r2SCAN gives a (2 1 1)-oriented surface of Dy<sub>2</sub>InGe<sub>2</sub> (space group P4/mbm) a workfunction of 3.91 eV.
r2SCAN gives a (3 2 1)-oriented surface of V<sub>6</sub>CoNi (space group Pm-3) (non-spin-polarized) a workfunction of 4.04 eV.
r2SCAN gives a DyPt2In(10-12) slab (space group P63/mmc, #194) a workfunction of 3.82 eV.
r2SCAN predicts that a (0 1 1)-oriented surface of ScHf<sub>4</sub>N<sub>5</sub> (space group Immm) has a workfunction of 2.84 eV.
r2SCAN gives a (0 0 1)-oriented surface of Pd<sub>5</sub>AlP (space group P4/mmm) a workfunction of 5.32 eV.
r2SCAN predicts that a (1 3 0)-oriented surface of CaPdIn<sub>2</sub> (space group Cmcm) has a workfunction of 3.74 eV.
r2SCAN predicts that a (1 2 0)-oriented surface of BaW<sub>2</sub>O<sub>6</sub> (space group Cmcm) has a workfunction of 2.81 eV.
r2SCAN predicts that the (301) surface of TiAu4 (space group I4/m) has a workfunction of 4.48 eV.